At the a collision-limit estimate on r2SCAN-D4//PBE0-D3(BJ) with Lindemann falloff level, the gas-phase reaction HI → H + I (remark: not checked against measurements) shows a log10 of an upper bound on the rate constant in s⁻¹ (300 °C, in 100 Pa of N2) of -19.2.